First-principles data

r2SCAN+rVV10//rev-vdW-DF2 gives the reaction Ru(chd)(CO)3(g) → Ru(s) + 11/2 C(s) + 3/2 CO2(g) + 2 CH4(g) (chd: 1,3-cyclohexadiene) (remark: this method missed its lab check, putting depositions too far uphill) an electronic reaction energy of -3.72 eV, a reaction free energy with each gas at 1 bar (200 °C) of -5.10 eV, a reaction free energy with each gas at 1 bar (300 °C) of -5.36 eV and a reaction free energy with each gas at 1 bar (400 °C) of -5.61 eV.
r2SCAN on HSE06 geometries predicts that the (Zn(Ga) + N(O)) complex in ZnGaInO4 (P2/m) (Ga and Zn ordered in rows, charge +1, spin 1/2, on the O site with 2 Ga and 2 Zn at a mean 1.99 Å, about Cs symmetry, nucleus: In with 5 O at 2.10 to 2.17 Å, 4.1 Å from the atom with the most spin, mean of 2 alike) (remark: this charge is never the stable one; the isotropic part lacks core polarization) has an isotropic ¹¹⁵In hyperfine coupling a of -6.45 MHz and an axial ¹¹⁵In hyperfine coupling b (A∥ = a + 2b) of 0.68 MHz.
RPBE//rev-vdW-DF2 predicts that atomic I adsorbed on Si-terminated C54-TiSi2(111) precovered with 8.8 Br per nm² (1.36 nm² cell) (remark: the same calculation in rev-vdW-DF2 missed its lab check on clean surfaces; the surface itself rearranges; the layer has a lower arrangement that the search missed; the search may have missed a lower arrangement of the layer; may include a further rebuilding of the surface; the layer is metastable) has an adsorption energy (negative if bound) of -0.93 eV and a change in adsorption energy from the clean surface (positive if weaker) of 1.04 eV.
DFT-r2SCAN gives an In atom (bonded to 6 O; 3.78 Å from the defect) at an O vacancy holding one H (charge -1; as H on metal; the missing O was bonded to 3 In and 1 Ga; nearest metals Ga at 2.3 Å, In at 2.3 Å, In at 2.4 Å, In at 2.5 Å and Zn at 3.1 Å) in amorphous In-Ga-Zn oxide (In:Ga:Zn = 1:2:1) (remark: not checked against measurements; a learned potential made the glass; it may ionize in a larger cell; metals trap two of the electrons, and in HSE06 such forms are almost never as stable as charge +1; includes a lasting rearrangement of the glass; without the cell's charged background, about 0.2 eV higher per unit of positive charge; with the core hole its sign may differ) an initial-state In 1s binding-energy shift (relative to its element's mean in the defect-free film) of 0.12 eV and an initial-state In 1s binding-energy shift (relative to the same atom without the defect) of 0.43 eV.
rev-vdW-DF2 predicts that Al/Rh-terminated RhAl(110) with one Rh atom 4.3 Å below the surface replaced by Ta has a height of Ta above the clean surface's top atoms of -4.23 Å, a displacement of Ta from the lattice site of 0.10 Å, a distance from Ta to the nearest Al of 2.68 Å, a distance from Ta to the nearest Rh of 2.87 Å, a Bader charge of Ta of -0.08 e and a largest displacement of a host atom of 0.18 Å.
RPBE gives bcc W Σ3 (112)[1-10] symmetric tilt grain boundary containing N solute (0.74 nm² per solute atom) (remark: only its sign in r2SCAN was checked against measurements) a Rice-Wang change in the work of separation per solute atom (negative if embrittling) (solute left where the cleavage finds it) of -1.38 eV.
DFT-r2SCAN gives interstitial H in a stack of orthorhombic Hf0.5Zr0.5O2 between TiN(111) electrodes (interface #2, 1.8 Å from the electrode's outermost atomic layer, 6.3×10¹³/cm²) (remark: one site in one model; not checked against measurements) a formation energy at the electrode's Fermi level (against H2 molecules) of -0.73 eV.
HSE06 ΔSCF on r2SCAN+rVV10 geometries gives an Al atom (bonded to O and 2 C, and to O of the surface) of intact adsorbed AlMe2(OiPr) on amorphous SiO2 bearing 4.1 OH groups per square nanometer (adsorbed at an areal density of 0.69/nm²) (remark: its lab check passed, but had no case like this; one small patch, and a learned potential made the glass; the surface is metastable, as it has a lower form; its calibration, in a metal, may not carry over; at best metastable, as a reacted form is lower) a core-level Al 2p3/2 binding energy (from the vacuum level of the adsorbate-free surface, calibrated to one measured line) of 79.14 eV.
DFT (LDA) predicts that wurtzite AlN with Be on 8.33% of the cation sites and Ti on 8.33% of the cation sites (stress-free, one quasi-random Al40Be4Ti4N48 cell, single domain) (remark: not checked against measurements) has a piezoelectric constant e33 of 1.97 C/m², a piezoelectric constant e31 of -0.61 C/m², a piezoelectric constant e15 of -0.27 C/m² and a piezoelectric constant e31,f of a clamped film of -1.39 C/m².
DFT (LDA) predicts that polar o-Hf0.5Zr0.5O2 with 6.25% of the cations replaced by La and 1.56% of the O sites left vacant as compensation (uniform switching through the tetragonal structure, (111) film, ε_biax = +2%, one quasirandom Hf15Zr15La2O63 cell) (remark: not checked against measurements; the tetragonal structure is distorted) has a switching barrier of 40.8 meV per formula unit, an energy of the reversed state relative to the start, with the dopants left in place of 29.7 meV per formula unit and a spontaneous polarization (half the charge switched along c) of 44.7 μC/cm².
scalar-relativistic Hartree-Fock gives a two-atom system of uncharged Se and Br in free space (lowest state found, E(AB) − E(A) − E(B)) (remark: not checked against measurements) an interaction energy (0.3 Å apart) of 7716.5 eV, an interaction energy (0.35 Å apart) of 5178.9 eV, an interaction energy (0.4 Å apart) of 3630.2 eV, an interaction energy (0.45 Å apart) of 2584.7 eV, an interaction energy (0.5 Å apart) of 1894.4 eV and an interaction energy (0.6 Å apart) of 1082.2 eV.
HSE06 (partly with r2SCAN force constants) + T-matrix and Boltzmann transport gives the Na(Ga) defect in GaN (defect charge -2, conc. 1E20 cm-3, w/o free-carrier scattering, directional avg.) (remark: the same calculation in r2SCAN missed its lab check on dopants that give free carriers; the defect's scattering is probably a little low) a lattice thermal conductivity at 300 K (free paths limited by boundaries to 20 nm) of 17.6 W/(m K), a lattice thermal conductivity at 300 K (free paths limited by boundaries to 100 nm) of 40.6 W/(m K) and a lattice thermal conductivity at 300 K (free paths limited by boundaries to 1000 nm) of 77.9 W/(m K).
HSE06-D3//r2SCAN+rVV10 predicts that W(NtBu)2(NMe2)2 adsorbed on hydroxylated α-Al2O3(0001), with 15.3 bridging OH per nm² (non-dissociative adsorption, θ = 0.73 nm⁻²) (remark: not checked against measurements) has an adsorption energy (negative if bound) of -1.23 eV.
DFT-HSE06 predicts that the (V(N) + P(Si)) complex in beta-Si3N4 (charge -3, spin 1/2, on the N site with 3 Si at a mean 1.74 Å, about Cs symmetry, nucleus: P with 2 Si at 2.16 Å, part of the defect and with the most spin) (remark: its atoms moved far from the named sites) has a net spin on the atom (in its Voronoi cell) of 0.557 electrons, a net s spin on the atom (in its PAW sphere) of 0.056 electrons, a net p spin on the atom (in its PAW sphere) of 0.296 electrons and a net d spin on the atom (in its PAW sphere) of 0.007 electrons.
B3LYP-D4/C-PCM predicts that Ge–Ge bond cleavage by water in the Ge cluster model Ge(GeH3)(OH)2-GeH3 in the aqueous phase (+3 explicit H2O, pure H2O, associative) (remark: this method missed its lab check; ωB97M-V's barriers for Ge and SiGe are far above those from measured etch rates) has a Gibbs energy rise at 25 °C (between the two points that set ωB97M-V's barrier) of 141.3 kJ/mol.
r2SCAN+rVV10 gives SiH(NMe2)3 adsorbed on Ru(0001), with a full layer of H in fcc hollows (non-dissociative adsorption, θ = 0.99 nm⁻²) (remark: not checked against measurements) an adsorption energy (negative if bound) of -0.78 eV.
HSE06 on r2SCAN geometries gives an O atom (bonded to 2 In and 1 Zn; 3.78 Å from the defect) at interstitial H (charge +1; as a hydroxyl; nearest metals Zn at 2.5 Å, In at 2.5 Å, In at 2.7 Å, In at 2.7 Å and In at 2.8 Å) in amorphous In-Zn oxide (In:Zn = 1:2) (remark: such values missed their lab check; a learned potential made the glass) a quadrupole coupling C_Q of ¹⁷O of 4.83 MHz.
HSE06-D3(BJ)//r2SCAN+rVV10 gives the reaction GeH4(g) + Cl* → GeH3* + HCl(g) (exchange with a surface group; the two bonds swap partners) at a surface Si atom on (110) face of silicon capped with chlorine atoms (1.25 nm² simulation cell) (remark: not checked against measurements; includes the strain of a crowded layer) an activation barrier (from the adsorbed state) of 3.46 eV, a transition-state energy (relative to the separated reactants) of 3.25 eV and a reverse barrier (from the adsorbed products) of 0.54 eV.
transition-state theory with Eckart tunneling on ωB97M-V//ωB97X-D3(BJ) predicts that the homogeneous gas reaction CrO2Cl2 + H2 → Cr(OH)2Cl2 (addition route) (remark: not checked against measurements; needs a change of spin, so may be far slower; may be far slower at low pressure; a path in another spin may be far faster) has a log10 of the rate constant in cm³ molecule⁻¹ s⁻¹ (100 °C, singlet path, high-pressure limit) of -29.7, a log10 of the rate constant in cm³ molecule⁻¹ s⁻¹ (200 °C, singlet path, high-pressure limit) of -26.4, a log10 of the rate constant in cm³ molecule⁻¹ s⁻¹ (300 °C, singlet path, high-pressure limit) of -24.1 and a log10 of the rate constant in cm³ molecule⁻¹ s⁻¹ (400 °C, singlet path, high-pressure limit) of -22.4.
r2SCAN+rVV10 predicts that rutile TiO2 with 2 Al for Ti and 1 O vacancy in 16 formula units (lowest arrangement found, (001) film at -2% biaxial strain, space group Fmm2) (remark: not checked against measurements; the rutile cell can't hold a distortion that may lower it) has an effective coordination number of Ti of 5.6, a largest displacement of Ti from its ideal site of 0.41 Å and a largest displacement of O from its ideal site of 0.21 Å.
r2SCAN+rVV10 predicts that wurtzite GaN with Gd on 8.33% of the cation sites ((0001) film at -3% biaxial strain, one quasi-random Ga44Gd4N48 cell) (remark: not checked against measurements) has a lattice constant a of 3.138 Å and a lattice constant c of 5.323 Å.
DFT-r2SCAN predicts that a Zn atom (neighbours O at 1.87, 1.92, 2.00 and 2.02 Å; nearest metal Zn at 2.86 Å; 2.52 Å from the defect) at interstitial H (charge +1; as a hydroxyl; nearest metals Zn at 2.5 Å, In at 2.5 Å, Zn at 2.7 Å, In at 2.8 Å and Ga at 3.5 Å) in In-Ga-Zn oxide (amorphous, 3:1:2 metal atomic ratio) (remark: not checked against measurements; a learned potential made the glass; includes a lasting rearrangement of the glass; without the cell's charged background, about 0.2 eV higher per unit of positive charge; with the core hole its sign may differ) has an initial-state Zn 1s binding-energy shift (relative to its element's mean in the defect-free film) of 0.46 eV and an initial-state Zn 1s binding-energy shift (relative to the same atom without the defect) of 0.44 eV.
ωB97M-V/C-PCM//B3LYP-D4 gives the reaction H2O2 + SiH(GeH3)(SiH3)2 → H2O + Si(OH)(GeH3)(SiH3)2 in aqueous solution (1 M undissociated species in pure water, implicit solvent only) (remark: checked against only a few measurements) a Gibbs energy of reaction at 25 °C of -390.7 kJ/mol.
DFT-PBEsol predicts that Al solute substituting for Rh at the 60° dislocation with Burgers vector 1/2⟨110⟩ in Rh (Fm-3m) (1/2⟨110⟩(111) slip system, dislocation line along ⟨110⟩, one defect every 8.0 Å along the dislocation) has a distance from Al to its nearest atom (in the bulk) of 2.65 Å and a Löwdin charge of Al (in the bulk) of -0.46 e.